DFT results

PBEsol ΔSCF on r²SCAN+rVV10 geometries gives a surface Cu atom (bonded to 9 Cu, and to Cl of the adsorbate; level with the adsorbate-free surface's top heavy atom; one of 6 alike) beside the adsorbed product of the step MoO2Cl* → MoO2* + Cl* (earlier: MoO2Cl2 dissociates at its bond to Cl) on bare Cu(111) surface (coverage 1.14 per nm²) (remark: its lab check passed, but had no case like this; the product may have lower forms) a core-level Cu 2p3/2 binding energy (from the Fermi level, calibrated to one measured line) of 932.57 eV and a core-level Cu 2p3/2 binding-energy shift (relative to the substrate's own line) of -0.24 eV.